Computed values

At the HSE06 ΔSCF on r2SCAN+rVV10 geometries level, a surface Hf atom (bonded to 6 O, and to O of the adsorbate; 1.9 Å below the adsorbate-free surface's top heavy atom) beside intact adsorbed acetic acid on hydroxylated monoclinic (-111) HfO2 with surface densities of 2.3 × 10¹⁴ cm⁻² terminal OH, 2.3 × 10¹⁴ cm⁻² bridging OH and 2.3 × 10¹⁴ cm⁻² H2O (adsorption density 0.76 nm⁻²) (remark: its lab check passed, but had no case like this; its calibration, in a metal, may not carry over; at best metastable, as a reacted form is lower; less sure for a transition metal in a compound) shows a Hf 4f7/2 binding energy (referenced to the vacuum level of the adsorbate-free surface, calibrated to one measured line) of 21.23 eV.